- CaV₆Re₄O₂₄ (R-3): HSE06 energy of formation -2.16 eV per atom